First-principles data

| Crystal | Space group | Method | Formation energy from the elements [eV per atom] |
|---|---|---|---|
| trigonal Mn4RuSi3 | P-31m | r2SCAN | -0.42 |